Calculations on the (101) surface of rutile-type MnF2 (terminated by F over Mn, from the bulk band edges) with r2SCAN+U yield an ionisation energy of 6.40 eV.